First-principles data

Within r2SCAN+rVV10, cubic F1 N1 Sn2 Sr6 (Fm-3m) is found to have a calculated density of 4.72 g cm⁻³, an energy relative to competing phases of -46 meV per atom and an atomization energy per atom of 3.81 eV atom⁻¹.